Calculated properties

crystal & symmetry & functional & result \\
\hline
Na₃Sr₂Te₆U & C2/m, no. 12 & r²SCAN+rVV10 & sizes of spin moments (with spin-orbit coupling, U) 1.53 μB \\
WTe2 & C2/m & r²SCAN+rVV10 & resistivity times mean free path along worst axis 776 ×10⁻¹⁶ Ω m² \\
Ni₂PdTi₃ & P4/mmm, no. 123 & DFT-r2SCAN & mean Bader charge (Ti) 1.29 e; mean Bader charge (Ni) -1.31 e; mean Bader charge (Pd) -1.27 e \\
CuSn₃Sr & I4mm, no. 107 & DFT-r2SCAN & states at the Fermi level 0.26 per eV per atom \\
As₂Mg₂Ni & P6₃/mmc, no. 194 & DFT-r2SCAN & unscreened plasma energy of free electrons 3.45 eV; least unscreened plasma energy over polarisations 3.16 eV; lowest plasmon 16.94 eV; plasmonic quality −ε1/ε2 at 633 nm 0.30; sunlight absorbed by an opaque piece 47 %; daylight through a 10 nm film 45 % \\
FeGaTa & Imma, no. 74 & DFT-r2SCAN & electrons per atom (filled shells, Ga 4p) 2.6; band centre from the Fermi level (filled shells, Ga 4p) -3.88 eV \\
RbTaV2O8 & Pnma & r²SCAN shifted to the HSE06 gap & refractive index at long wavelengths 1.99; electronic permittivity 3.95; refractive index at 589 nm 2.05; birefringence at long wavelengths 0.028; birefringence at 589 nm 0.025; Abbe number 21 \\
PRu₂Zn₂ & P4/mbm, no. 127 & DFT-r2SCAN & interband ε2 (0.5 eV) 30; interband ε2 (0.75 eV) 26; interband ε2 (1 eV) 12; interband ε2 (1.25 eV) 9.3; interband ε2 (1.5 eV) 9.4; interband ε2 (2 eV) 16 \\